Computed values

crystal; symmetry; case; functional; density of states within about 0.4 eV of the Fermi level [states/eV per atom]
triclinic MoOI₂Cl₂; P1, triclinic; -; vdW-DF-C09; 0.475
monoclinic Sc₅SbSe₄; C2/m, monoclinic; chlorine incorporated on the selenium sublattice (Cl_Se) (site 1 of 2), 1 in 12; r2SCAN+D3(BJ)+SOC; 0.579